{"formula": "F diffusion along the coincidence interface of Rh(111) with N-terminated wurtzite AlN(000-1)", "case": "commensurate 4:3 interface supercell, rotated 30°, AlN strained -0.1%/-0.1%", "xc": "RPBE", "remark": "the same calculation in r2SCAN missed its lab check; an idealized interface", "migration barrier of the pair of substitutional F and a vacancy on Rh sites (along [-101]) [eV]": 1.47, "migration barrier of the pair of substitutional F and a vacancy on Rh sites (along [1-21]) [eV]": 1.47}